Calculated properties

## Hf₂TiO₆(201) surface (space group C2/c, monoclinic)
r²SCAN results
γ_surf: 1.30 J/m2

## Ca₃Pd₂Zn₉(011) surface (space group Immm, orthorhombic)
r²SCAN results
γ_surf: 0.93 J/m2

## Sc₂TeS₂(103) surface (space group Immm, orthorhombic)
r²SCAN results
γ_surf: 0.50 J/m2

## Sc₆ReO₁₂(21-31) surface (space group R-3, rhombohedral)
r²SCAN results
γ_surf: 1.07 J/m2

## PbBi₂S₄(100) surface (space group Pnma, orthorhombic)
r²SCAN+rVV10 results
γ_surf: 0.38 J/m2

## La₃GdO(211) surface (space group Pm-3m, cubic)
r²SCAN results
γ_surf: 0.89 J/m2

## Ti₃GaO(001) surface (space group Cmcm, orthorhombic)
r²SCAN results
γ_surf: 2.05 J/m2

## Ba₂YCu₂CoO₇(010) surface (space group Ima2, orthorhombic)
r²SCAN results
remark: perhaps lowered by a distortion
γ_surf: 1.02 J/m2

## TaNbO2N2 (space group P21), (112) surface
r²SCAN results
γ_surf: 1.62 J/m2

## CoGa(120) surface (space group P2₁, monoclinic)
r²SCAN results
γ_surf: 1.58 J/m2

## La₄O₄Se₂S(013) surface (space group Amm2, orthorhombic)
r²SCAN results
γ_surf: 0.74 J/m2

## ScHf₃(041) surface (space group Cmcm, orthorhombic)
r²SCAN results
γ_surf: 1.83 J/m2

## P₂H(40-1) surface (space group C2/m, monoclinic)
r²SCAN+rVV10 results
γ_surf: 0.19 J/m2

## Ta2Ni9Cu (space group P4/mmm), (001) surface
r²SCAN results
γ_surf: 2.29 J/m2

## Zn₂Ti₅N₃(0001) surface (space group R-3m, rhombohedral)
r²SCAN results
γ_surf: 1.93 J/m2

## CaSc₂S₄(100) surface (space group Pnma, orthorhombic)
r²SCAN results
γ_surf: 0.59 J/m2

## CaGaP(101) surface (space group Pnma, orthorhombic)
r²SCAN results
γ_surf: 0.80 J/m2

## DyPSe₄(01-1) surface (space group P-1, triclinic)
r²SCAN results
γ_surf: 0.09 J/m2

## IrSbSe₄(100) surface (space group C2/m, monoclinic)
r²SCAN+rVV10 results
γ_surf: 0.16 J/m2

## Na₂UO₄(100) surface (space group Pbam, orthorhombic)
r²SCAN results
γ_surf: 0.58 J/m2

## V₅Cr(001) surface (space group Cmmm, orthorhombic)
r²SCAN+rVV10 results
γ_surf: 2.83 J/m2

## baddeleyite-type NbON(111) surface (space group P2₁/c, monoclinic)
r²SCAN results
γ_surf: 1.40 J/m2

## ordered Mg₀.₅Cd₀.₅GeP₂(211) surface (space group I-4, tetragonal)
r²SCAN+rVV10 results
γ_surf: 0.99 J/m2

## Cr₅Se₈(20-1) surface (space group C2/m, monoclinic)
r²SCAN results
γ_surf: 0.48 J/m2